Computed values

Within transition-state theory on rev-vdW-DF2//r2SCAN+rVV10, the reaction Ru(EtCp)(NC4H4) → C11H12NRu* + H* (by C-H scission, with the H going to the surface's N; Ru(EtCp)(NC4H4) = (ethylcyclopentadienyl)(pyrrolyl)ruthenium) on clean TiN(100) (A = 1.16 nm², P = 10 Pa) (remark: this method missed its lab check on sticking probabilities; a lower, reacted state exists; crowded by its periodic images; the product can fall back, so it assumes a further step that takes 1 s; with estimated vibrations) is found to have a log10 of the site-normalized net reaction rate in s⁻¹ at 150 °C, with competing channels neglected of -9.0, a log10 of the site-normalized net reaction rate in s⁻¹ at 250 °C, with competing channels neglected of -8.5, a log10 of the site-normalized net reaction rate in s⁻¹ at 350 °C, with competing channels neglected of -9.4 and a log10 of the site-normalized net reaction rate in s⁻¹ at 450 °C, with competing channels neglected of -10.0. Within transition-state theory on r2SCAN+rVV10, the reaction HfCp(NMe2)3 → C11H22HfN3* + H* (by C-H scission; HfCp(NMe2)3 = (cyclopentadienyl)tris(dimethylamido)hafnium) at a full inhibitor layer of butyltrihydroxysilane (bound by Si(nBu)(OH)3 → SiC4H11O3* + ½ H2; 5.1 per nm²) on clean (0001) facet of Ru (A = 1.57 nm², P = 10 Pa) (remark: not checked against measurements; from a constrained structure, not a true saddle; the final products' energy is unknown; with estimated vibrations) is found to have a log10 of the site-normalized net reaction rate in s⁻¹ at 150 °C, with competing channels neglected of -71.6, a log10 of the site-normalized net reaction rate in s⁻¹ at 250 °C, with competing channels neglected of -59.2 and a log10 of the site-normalized net reaction rate in s⁻¹ at 350 °C, with competing channels neglected of -50.8. The reaction HfCpCl3 → Hf(C5H5)Cl2* + Cl* (HfCpCl3 = trichloro(cyclopentadienyl)hafnium) on uncovered cubic TaN(100) in a distorted form (A = 1.54 nm², P = 10 Pa) was studied in transition-state theory on optB88-vdW//r2SCAN+rVV10 (remark: r2SCAN+rVV10 missed its lab check on sticking probabilities; a structure isn't fully relaxed; its electronic state is in doubt; the ideal slab's distortion is peculiar to this cell; the product can fall back, so it assumes a further step that takes 1 s), where its log10 of the site-normalized net reaction rate in s⁻¹ at 150 °C, with competing channels neglected equals -2.0, its log10 of the site-normalized net reaction rate in s⁻¹ at 250 °C, with competing channels neglected equals -1.4, its log10 of the site-normalized net reaction rate in s⁻¹ at 350 °C, with competing channels neglected equals -1.1 and its log10 of the site-normalized net reaction rate in s⁻¹ at 450 °C, with competing channels neglected equals -0.8. The reaction C9H13O3Si* + H2 → SiPh(OMe)3 + H* at a full inhibitor layer of trimethoxy(phenyl)silane (bound by SiPh(OMe)3 → SiC9H13O3* + ½ H2; 1.3 per nm²) on clean (110) facet of W (A = 1.48 nm², P = 10 Pa) was studied in transition-state theory on rev-vdW-DF2//r2SCAN+rVV10 (remark: r2SCAN+rVV10 missed its lab check on layers' densities and losses; some of the layer's molecules broke further as it was packed; the loss may only thin the layer), where its log10 of the site-normalized net reaction rate in s⁻¹ at 150 °C, with competing channels neglected equals -19.2, its log10 of the site-normalized net reaction rate in s⁻¹ at 250 °C, with competing channels neglected equals -11.4, its log10 of the site-normalized net reaction rate in s⁻¹ at 350 °C, with competing channels neglected equals -7.4 and its log10 of the site-normalized net reaction rate in s⁻¹ at 450 °C, with competing channels neglected equals -4.8. Within transition-state theory on r2SCAN+rVV10, the reaction N-H* + MoO2Cl2 → N-MoO2Cl* + HCl at a full inhibitor layer of octylphosphonic acid (bound by OctPO3H2 + NH2* → PC8H18O3* + NH3; 4.3 per nm²) on amorphous Si3N4 surface with 4.3 NH2 nm⁻² and 4.3 NH nm⁻² (A = 1.16 nm², P = 10 Pa) (remark: not checked against measurements; from a constrained structure, not a true saddle; its edge-sharing tetrahedra may be unusually reactive; one patch of a glass that a learned potential made; other bonds change too; the slab has a lower form; the true top may be higher; with estimated vibrations) is found to have a log10 of the site-normalized net reaction rate in s⁻¹ at 250 °C, with competing channels neglected of -12.7, a log10 of the site-normalized net reaction rate in s⁻¹ at 400 °C, with competing channels neglected of -9.9 and a log10 of the site-normalized net reaction rate in s⁻¹ at 550 °C, with competing channels neglected of -8.1. Within transition-state theory on HSE06-D3(BJ)//r2SCAN+rVV10, the reaction Ru(EtCp)2 → C14H17Ru* + H* (by C-H scission; Ru(EtCp)2 = bis(ethylcyclopentadienyl)ruthenium) at a full inhibitor layer of butanethiol (bound by BuSH + OH* → C4H9S* + H2O; 4.1 per nm²) on a-MoO3 with 4.1 OH/nm² (Mo native oxide model) (A = 1.46 nm², P = 10 Pa) (remark: not checked against measurements; a higher saddle may lie on the way; a surface atom is drawn up, over an unknown barrier; from a constrained structure, not a true saddle; its electronic state is in doubt; one patch of a glass that a learned potential made; the product can fall back, so it assumes a further step that takes 1 s; with estimated vibrations) is found to have a log10 of the site-normalized net reaction rate in s⁻¹ at 150 °C, with competing channels neglected of -19.4, a log10 of the site-normalized net reaction rate in s⁻¹ at 250 °C, with competing channels neglected of -18.4 and a log10 of the site-normalized net reaction rate in s⁻¹ at 350 °C, with competing channels neglected of -17.6. The reaction Si-H* + HfCl4 → Si-Cl* + HfHCl3 on H/Si(110) (1 H on each first-layer Si) (A = 1.25 nm², P = 10 Pa) was studied in transition-state theory on ωB97M-V//r2SCAN+rVV10 (remark: r2SCAN+rVV10 missed its lab check on sticking probabilities), where its log10 of the site-normalized net reaction rate in s⁻¹ at 150 °C, with competing channels neglected equals -13.6, its log10 of the site-normalized net reaction rate in s⁻¹ at 250 °C, with competing channels neglected equals -11.1, its log10 of the site-normalized net reaction rate in s⁻¹ at 350 °C, with competing channels neglected equals -9.3 and its log10 of the site-normalized net reaction rate in s⁻¹ at 450 °C, with competing channels neglected equals -8.1. The reaction O-H* + Ru(EtCp)2 → O-Ru(EtCp)* + EtCpH (Ru(EtCp)2 = bis(ethylcyclopentadienyl)ruthenium) on hydroxylated rutile SnO2(110), with 4.7 terminal OH and 4.7 bridging OH per nm² (1.29 nm² cell, gas at 10 Pa) was studied in transition-state theory on rev-vdW-DF2//r2SCAN+rVV10 (remark: this method missed its lab check on sticking probabilities; an electron probably moves on adsorption; sensitive to the slab's thickness), where its log10 of the site-normalized net reaction rate in s⁻¹ at 150 °C, with competing channels neglected equals -14.1, its log10 of the site-normalized net reaction rate in s⁻¹ at 250 °C, with competing channels neglected equals -11.5, its log10 of the site-normalized net reaction rate in s⁻¹ at 350 °C, with competing channels neglected equals -9.6 and its log10 of the site-normalized net reaction rate in s⁻¹ at 450 °C, with competing channels neglected equals -8.2.